First-principles data

clean W(110), reaction MoCl5 → MoCl4* + Cl* at a full inhibitor layer of benzenethiol (bound by PhSH → C6H5* + S* + ½ H2; 2.0 per nm²), less one molecule per cell,, 1.48 nm² cell | optB88-vdW//r2SCAN+rVV10 (remark: not checked against measurements) | energy change of reaction from isolated reactants to adsorbed products -5.71 eV
H transfer to the surface, SiH3OC(CH3)(CHC(CH3)(O))* → SiH2OC(CH3)(CHC(CH3)(O))* + H*, on Co/Si-terminated CoSi(100) | r2SCAN+rVV10//rev-vdW-DF2 (remark: not checked against measurements; a lower, chelated state may have been missed; the slab's lower magnetic state isn't used) | reaction energy with each species adsorbed separately -0.49 eV
reaction Si(CH3)(OC(CH3)(CHC(CH3)(O)))* → acac* + SiCH3* on Ru(0001), acac: acetylacetonate | optB88-vdW//rev-vdW-DF2 (remark: not checked against measurements) | reaction energy with each species adsorbed separately 0.00 eV
reaction Si3H8* + Cl* → SiH3SiH2SiH2* + HCl* on Si-terminated ZrSi2(021) (axes c < a < b) | RPBE//rev-vdW-DF2 (remark: not checked against measurements; a pose with a barely broken bond is lower) | reaction energy with each species adsorbed separately 0.51 eV
reaction MoF6* + SiH3* → MoF5* + SiH3F* on the Si-terminated Mo3Si(110) surface | r2SCAN+rVV10//rev-vdW-DF2 (remark: this method puts whole depositions too far uphill) | reaction energy with each species adsorbed separately -1.41 eV
Mo(110) with 3.6 O per nm² on its terrace, etch step *MoO2 + *O → MoO3(g) (the Mo is an adatom, and takes O from the terrace), 1.12 nm² cell | RPBE//r2SCAN+rVV10 (remark: not checked against measurements; its electronic state is in doubt) | ΔE_rxn (to separated products) 4.99 eV | reaction energy to the adsorbed products, before desorption 1.03 eV | E_des(product) 3.96 eV | energy of reaction forming the adsorbed product, lowest-energy structure found 0.50 eV | desorption energy of the gas-phase product from its most stable adsorbed configuration found 4.48 eV
elementary step AlH2(N(CH3)2)* → AlH(N(CH3)2)* + H* over the Al-terminated RuAl(100) slab | rev-vdW-DF2 (remark: this method puts whole depositions too far uphill) | reaction energy with each species adsorbed separately 0.51 eV
Si(100)-(2×1), with one H on each dimer atom, etch step (*Si)2SiF2 + H2O2(g) → (*Si)SiF2(OH) + *Si(OH) (H2O2 breaking the Si-Si back bond; once the site has reacted with 1 HF), 1.18 nm² cell | HSE06-D3(BJ)//r2SCAN+rVV10 (remark: not checked against measurements) | ΔE_rxn (separated reactants → product) -4.67 eV | reaction energy from the separated reactants to the product, at the best site found -4.90 eV
otherwise adsorbate-free Si(001) 2×1 surface with one Ga atom in the subsurface directly under the adsorption site, reaction Cl* + H* → HCl(g) (recombinative desorption) at neighbouring atoms of two dimers in one row (Si-Cl and Si-H), 2.36 nm² cell | HSE06-D3(BJ)//r2SCAN+rVV10 (remark: not checked against measurements) | reaction energy with products at infinite separation 2.64 eV
a-SiO2 with a surface OH coverage of 4.1 per nm², reaction C5H9O2* + H2O → tBuCOOH + OH* at a full inhibitor layer of pivalic acid (bound by tBuCOOH + OH* → C5H9O2* + H2O; 2.8 per nm²), 1.45 nm² cell | ωB97M-V//r2SCAN+rVV10 (remark: r2SCAN+rVV10 missed its lab check on layers' densities and losses; one patch of a glass that a learned potential made; the slab has a lower form) | energy change of reaction from isolated reactants to adsorbed products -0.31 eV | reaction energy between isolated reactants and isolated products 0.36 eV | energy of desorption of the volatile product 0.68 eV
Ir(CH2CHCH2)(CO)* → Ir(CH2CHCH2)* + CO* on Si-terminated IrSi(011) (b < a < c) | optB88-vdW//rev-vdW-DF2 (remark: this method puts whole depositions too far uphill) | reaction energy with each species adsorbed separately 0.25 eV
reaction Ta(CH3)3Cl2* + AlI3* → Ta(CH3)3Cl* + AlClI3* on the Al-terminated Al3Ta(110) surface | r2SCAN+rVV10//rev-vdW-DF2 (remark: this method puts whole depositions too far uphill; an adsorbed state has a lower form, perhaps behind a barrier; a bond is so stretched that an adsorbate may be little more than its pieces) | reaction energy with each species adsorbed separately -1.18 eV
the reaction Ti(cyclo[CCHCHCHCHCH])(C6H6)* → Ti(C6H6)* + cyclo[CCHCHCHCHCH]* on Si-terminated C49-TiSi2(021) (axes a < c < b) | RPBE//rev-vdW-DF2 (remark: this method puts whole depositions too far uphill) | reaction energy with each species adsorbed separately -1.27 eV
the reaction Si3H8* + Br* → SiH3SiH2SiH2* + HBr* on Si-terminated tetragonal MoSi2(112) | r2SCAN+rVV10//rev-vdW-DF2 (remark: not checked against measurements) | reaction energy with each species adsorbed separately 0.65 eV
amorphous HfO2 with 6.7 OH per nm², reaction O-H* + HfCp(NMe2)3 → O-Hf(C5H5)(NMe2)2* + HNMe2 (HfCp(NMe2)3 = (cyclopentadienyl)tris(dimethylamido)hafnium) at a full inhibitor layer of aniline (bound by aniline + OH* → C6H6N* + H2O; 4.2 per nm²), 1.19 nm² cell | optB88-vdW//r2SCAN+rVV10 (remark: not checked against measurements; a spectator ligand has slipped on or left its metal; a surface atom is drawn up, over an unknown barrier; one patch of a glass that a learned potential made) | energy change of reaction from isolated reactants to adsorbed products 0.48 eV
a-Al2O3 with a surface OH coverage of 7.2 per nm², reaction Ru(PhEt)(Et-chd) → Ru(PhEt)* + Et-chd (Ru(PhEt)(Et-chd) = (1-ethyl-1,4-cyclohexadiene)(ethylbenzene)ruthenium), 1.11 nm² cell | r2SCAN+rVV10 (remark: not checked against measurements; one patch of a glass that a learned potential made; the slab has a lower form) | reaction energy between isolated reactants and isolated products 1.70 eV